We ran r2SCAN+rVV10 shifted to the HSE06 gap on cesium samarium zinc telluride (CsSmZnTe₃) (space group Cmcm, orthorhombic) and found that its long-wavelength refractive index is 2.54, its high-frequency dielectric constant ε∞ is 6.47, its refractive index at 589 nm is 2.88, its double refraction at long wavelengths is 0.173, its optical birefringence at 589 nm is 0.407 and its absorption threshold for vertical transitions at α = 1 μm⁻¹ is 2.18 eV.

When Tl₂SbF₅ (space group Cmcm, orthorhombic) is calculated with r2SCAN+rVV10 shifted to the HSE06 gap, the long-wavelength refractive index is 1.87, the high-frequency dielectric constant ε∞ is 3.52, the refractive index at 589 nm is 1.92, the double refraction at long wavelengths is 0.073, the optical birefringence at 589 nm is 0.084 and the Abbe number is 26.